DFT results

Compound, Space group, Functional, Remark, PtRuNi₂Si₂–IrRuNi₂Si₂ mixing energy (P4mm endmembers as reference) [meV atom⁻¹]
IrPtRu2Ni4Si4, I4mm, PET-OMat-S (machine-learned potential), doubtful: the cell and its end members may not have kept one structure, -0.788